Simulation summary

Fe1 O6 Sr2 Te1 (P-1, no. 2) / r2SCAN+U / elastic tensor component C24: 8.0 GPa / elastic tensor component C25: -7.8 GPa / elastic tensor component C26: -4.0 GPa / elastic tensor component C34: 15.1 GPa / elastic tensor component C35: -11.0 GPa / elastic tensor component C36: -6.9 GPa
Ba7PdAu4 (Cm) / r²SCAN / elastic tensor component C46: 0.5 GPa
C1 N2 O2 Y6 (C2/m, no. 12) / r²SCAN / elastic tensor component C46: 0.0 GPa
Al2 Mn1 (I41/amd, no. 141) / r²SCAN / elastic tensor component C11: 175 GPa / elastic tensor component C12: 56.1 GPa / elastic tensor component C13: 56.6 GPa / elastic tensor component C33: 174 GPa / elastic tensor component C44: 84.4 GPa / elastic tensor component C66: 90.0 GPa
Ca5MnO6 (C2/m) / r2SCAN+U / elastic tensor component C11: 228 GPa / elastic tensor component C12: 70.9 GPa / elastic tensor component C13: 69.5 GPa / elastic tensor component C22: 226 GPa / elastic tensor component C23: 69.7 GPa / elastic tensor component C33: 228 GPa
C5H11Cl3GaN (P-1) / r2SCAN+rVV10 / elastic tensor component C24: 0.3 GPa / elastic tensor component C25: 1.6 GPa / elastic tensor component C26: 0.1 GPa / elastic tensor component C34: 1.6 GPa / elastic tensor component C35: -2.6 GPa / elastic tensor component C36: -0.1 GPa
Pt2TiS6 (C2/m) / r2SCAN+rVV10 / elastic tensor component C11: 37.2 GPa / elastic tensor component C12: 14.8 GPa / elastic tensor component C13: 18.0 GPa / elastic tensor component C22: 168 GPa / elastic tensor component C23: 35.0 GPa / elastic tensor component C33: 115 GPa
ordered In0.5Ga1.5O3 (Cm, no. 8) / r²SCAN / elastic tensor component C46: 10.5 GPa
ordered Ba0.5Ca1.5Zn (P4mm, no. 99) / r²SCAN / elastic tensor component C11: 45.5 GPa / elastic tensor component C12: 10.0 GPa / elastic tensor component C13: 14.4 GPa / elastic tensor component C33: 36.9 GPa / elastic tensor component C44: 12.3 GPa / elastic tensor component C66: 19.0 GPa
Sb4 Y3 Zr1 (Cmmm, no. 65) / r2SCAN+rVV10 / elastic tensor component C44: 29.1 GPa / elastic tensor component C55: 80.9 GPa / elastic tensor component C66: 29.3 GPa
Ag1 Mg3 Zn1 (Cmcm, no. 63) / r²SCAN / elastic tensor component C44: 48.6 GPa / elastic tensor component C55: 11.7 GPa / elastic tensor component C66: 49.3 GPa
La3 O1 Zn1 (Imma, no. 74) / r2SCAN+rVV10 / elastic tensor component C44: 18.6 GPa / elastic tensor component C55: 31.2 GPa / elastic tensor component C66: 26.9 GPa
B4 Th1 W1 (Cmmm, no. 65) / r²SCAN / elastic tensor component C44: 220 GPa / elastic tensor component C55: 225 GPa / elastic tensor component C66: 222 GPa
C11H17N3O3 (Pc, no. 7) / r2SCAN+rVV10 / elastic tensor component C11: 17.5 GPa / elastic tensor component C12: 8.9 GPa / elastic tensor component C13: 12.9 GPa / elastic tensor component C22: 25.0 GPa / elastic tensor component C23: 15.3 GPa / elastic tensor component C33: 26.7 GPa
ordered MgTe0.75S0.25 (Pmn21, no. 31) / r2SCAN+rVV10 / elastic tensor component C11: 63.8 GPa / elastic tensor component C12: 36.2 GPa / elastic tensor component C13: 30.2 GPa / elastic tensor component C22: 63.4 GPa / elastic tensor component C23: 30.1 GPa / elastic tensor component C33: 68.8 GPa
CaMn2O4 (Pbcm) / r2SCAN+U / elastic tensor component C44: 97.2 GPa / elastic tensor component C55: 65.0 GPa / elastic tensor component C66: 71.3 GPa
Nb2 Pt1 Zn3 (P63/mmc, no. 194) / r²SCAN / elastic tensor component C11: 294 GPa / elastic tensor component C12: 118 GPa / elastic tensor component C13: 130 GPa / elastic tensor component C33: 300 GPa / elastic tensor component C44: 95.3 GPa
ZnSnF6 (Fm-3m) / r²SCAN / elastic tensor component C11: 195 GPa / elastic tensor component C12: 40.2 GPa / elastic tensor component C44: 19.0 GPa
K1 Ni1 O9 P3 (R3, no. 146) / r2SCAN+U / elastic tensor component C11: 91.7 GPa / elastic tensor component C12: 31.6 GPa / elastic tensor component C13: 8.4 GPa / elastic tensor component C33: 89.6 GPa / elastic tensor component C44: 39.9 GPa / elastic tensor component C14: 1.0 GPa
Ag2HgSiSe2S2 (C2) / r²SCAN / elastic tensor component C11: 64.2 GPa / elastic tensor component C12: 39.9 GPa / elastic tensor component C13: 37.5 GPa / elastic tensor component C22: 60.8 GPa / elastic tensor component C23: 43.8 GPa / elastic tensor component C33: 72.6 GPa
Ag1 Te1 (C2/m, no. 12) / r2SCAN+rVV10 / elastic tensor component C11: 89.1 GPa / elastic tensor component C12: 30.5 GPa / elastic tensor component C13: 25.7 GPa / elastic tensor component C22: 117 GPa / elastic tensor component C23: 11.8 GPa / elastic tensor component C33: 45.8 GPa
Hf1 In2 Pt9 (P4/mmm, no. 123) / r²SCAN / elastic tensor component C11: 311 GPa / elastic tensor component C12: 183 GPa / elastic tensor component C13: 186 GPa / elastic tensor component C33: 306 GPa / elastic tensor component C44: 96.2 GPa / elastic tensor component C66: 99.8 GPa
Cu1 Sc1 Te2 (R3m, no. 160) / r2SCAN+rVV10 / elastic tensor component C11: 93.7 GPa / elastic tensor component C12: 39.0 GPa / elastic tensor component C13: 43.2 GPa / elastic tensor component C33: 135 GPa / elastic tensor component C44: 20.5 GPa / elastic tensor component C14: -4.8 GPa
Ga1 Pd3 Y4 (Pmm2, no. 25) / r²SCAN / elastic tensor component C11: 104 GPa / elastic tensor component C12: 71.8 GPa / elastic tensor component C13: 59.4 GPa / elastic tensor component C22: 116 GPa / elastic tensor component C23: 73.8 GPa / elastic tensor component C33: 125 GPa
Ag3 Ba2 Bi4 Ca1 (P-4m2, no. 115) / r2SCAN+rVV10 / elastic tensor component C11: 71.7 GPa / elastic tensor component C12: 35.2 GPa / elastic tensor component C13: 32.6 GPa / elastic tensor component C33: 72.0 GPa / elastic tensor component C44: 22.8 GPa / elastic tensor component C66: 19.4 GPa
Al1 Y8 (I4/mmm, no. 139) / r²SCAN / elastic tensor component C11: 73.5 GPa / elastic tensor component C12: 13.4 GPa / elastic tensor component C13: 33.4 GPa / elastic tensor component C33: 55.9 GPa / elastic tensor component C44: 33.1 GPa / elastic tensor component C66: 15.3 GPa
Ge4 Ir1 Pt2 (C2/m, no. 12) / r²SCAN / elastic tensor component C11: 326 GPa / elastic tensor component C12: 100 GPa / elastic tensor component C13: 100 GPa / elastic tensor component C22: 165 GPa / elastic tensor component C23: 117 GPa / elastic tensor component C33: 258 GPa
As4 Fe1 Ni1 (P2/m, no. 10) / r²SCAN / elastic tensor component C11: 253 GPa / elastic tensor component C12: 124 GPa / elastic tensor component C13: 50.7 GPa / elastic tensor component C22: 148 GPa / elastic tensor component C23: 59.9 GPa / elastic tensor component C33: 313 GPa
O6 Sc1 Ti1 V2 (R3, no. 146) / r2SCAN+U / elastic tensor component C11: 316 GPa / elastic tensor component C12: 156 GPa / elastic tensor component C13: 144 GPa / elastic tensor component C33: 300 GPa / elastic tensor component C44: 77.8 GPa / elastic tensor component C14: -2.5 GPa
InSbS4 (Imma) / r²SCAN / elastic tensor component C11: 99.0 GPa / elastic tensor component C12: 13.5 GPa / elastic tensor component C13: 28.4 GPa / elastic tensor component C22: 68.6 GPa / elastic tensor component C23: 29.6 GPa / elastic tensor component C33: 63.0 GPa
Mg6Pd5Pt (Cmmm) / r²SCAN (remark: elastically unstable) / elastic tensor component C44: 60.6 GPa / elastic tensor component C55: 60.7 GPa / elastic tensor component C66: -4.3 GPa
Hf1 N2 O1 Zr1 (I4mm, no. 107) / r²SCAN / elastic tensor component C11: 201 GPa / elastic tensor component C12: 139 GPa / elastic tensor component C13: 129 GPa / elastic tensor component C33: 277 GPa / elastic tensor component C44: 20.2 GPa / elastic tensor component C66: 133 GPa